Simulation summary

In4Al2N3As3 (P3m1)
functional: DFT-PBEsol
mean atomic volume: 19.4 Å3/atom

Hf3NbO8 (P-4m2)
functional: DFT-PBE
formation enthalpy: -3.21 eV atom⁻¹

InAlO3 (P6_3/mmc, No. 194), ε_[0001] = -1%, uniaxial
functional: PBEsol0
calculated lowest direct bandgap: 5.008 eV

Y2OTe2 (P-6m2, No. 187), ε_[0001] = -2%, uniaxial
functional: mBJ
calculated lowest direct bandgap: 1.754 eV

Mg6GeZnSe8 (C2/m, No. 12)
functional: DFT-PBE
D_calc: 4.526 g/cm3
average distance from each atom to its closest neighbor: 2.741 angstrom
a: 13.52 angstrom
lattice parameter b: 7.795 angstrom
cell length c: 6.761 angstrom
conventional unit-cell parameter β: 109.5 deg

ScInYN3 (P-3m1, No. 164), under biaxial strain of +0.75% in the (0001) plane
functional: DFT-PBE
calculated lowest direct bandgap: 1.004 eV

GeSi2 (P-3m1, No. 164)
functional: DFT-PBE
calculated E_gap: 0.56 eV

Li4AlTaO6 (Amm2)
functional: PBE0@PBE
calculated lowest direct bandgap: 6.320 eV

orthorhombic GeS (Pnma), -1% biaxial strain in the (100) plane
functional: HSE06@PBE
calculated E_gap: 1.39 eV
experimental value: unstrained GeS (Pnma): band gap 1.6 eV

TiWO5 (Pmn2_1, No. 31), under biaxial strain of -0.5% in the (010) plane
functional: DFT-PBE
mean atomic volume: 13.4 Å3/atom

GeSi2O6 (C222, No. 21), under biaxial strain of +0.75% in the (001) plane
functional: HSE06@PBE
calculated E_gap: 6.39 eV

T′-Pr2CuO4 (I4/mmm), +1.6% biaxial strain in the (001) plane
functional: DFT-r2SCAN
net magnetization: 0.50 Bohr magnetons per atom